First-principles data

LDA predicts that the (010) surface of Zn5S2SeTe2 (Cm) (4.0 Å film) has a calculated band gap of 2.92 eV.